First-principles data

Ga–As oxidation by HO2⁻(aq) in GaAs modeled as the Ga(OH)2(H2O)-AsH2 cluster, with 3 extra water molecules treated explicitly, 1 mol L⁻¹ etchant, oxidation via a multistep mechanism by ωB97M-V/C-PCM//B3LYP-D4 (remark: this method missed its lab check; the change with temperature is unreliable; leaves out a competing branch in which the oxidant splits; B3LYP-D4 and ωB97M-V disagree, so the saddle may be misplaced; probably too high, as this functional overestimates saddles with a long O-O bond; the metal has fewer neighbors than in many solids, so may react far more easily than its film; the metal may hold too few waters; ωB97M-V's barriers on metals are below measured ones) → lg(k/s⁻¹) per bond from Eyring theory at 80 °C and c(etchant) = 1 mol/L -3.0
alpha-quartz silicon(IV) oxide, Pt(Si) center, using elemental reference phases for the atomic chemical potentials by HSE (remark: a hybrid suits this metal reservoir poorly; not checked against measurements) → formation energy ΔE_f with the Fermi level at the center of the bandgap 11.02 eV, lowest-formation-energy charge state at midgap -1 e, defect formation energy ΔH_D,q (q = +1, E_F = E_V) 10.03 eV, defect formation energy ΔH_D,q (q = 0, E_F = E_V) 11.46 eV, defect formation energy ΔH_D,q (q = -1, E_F = E_V) 14.93 eV, defect formation energy ΔH_D,q (q = -2, E_F = E_V) 20.31 eV
CH3N(C)CHCN(CH2)CH3* dissociation to CH3N(C)CHCN(CH)CH3* + H* at the (0001) surface of cobalt by r2SCAN+rVV10//rev-vdW-DF2 (remark: the same calculation in rev-vdW-DF2 missed its lab check; its magnetic state may differ from rev-vdW-DF2's) → activation energy from the adsorbed reactant 0.56 eV
amorphous In-Ga-Zn oxide (In:Ga:Zn = 3:1:2), In atom (bonded to 5 O at 2.07 to 2.28 Å), defect-free, quenched sample 3 by LAK on r2SCAN geometries (remark: such values missed their lab check, which had only other elements; a learned potential made the glass) → ¹¹⁵In nuclear quadrupole coupling constant (C_Q) -152 MHz